Computed values

1. HgCrSbCl6 (space group P312): r2SCAN+U+rVV10 energy above hull 133 meV/atom, density 3.30 g/cm³, formation energy with spin-orbit coupling -0.940 eV/atom
2. LuSI (space group Pmmn): r2SCAN+rVV10 energy above hull 0.0 meV/atom, cohesive energy 5.04 eV/atom, density 5.75 g/cm³, formation energy with spin-orbit coupling -1.988 eV/atom; vs measured: LuSI (hexagonal): density 5.7 g/cm³ (X-ray density)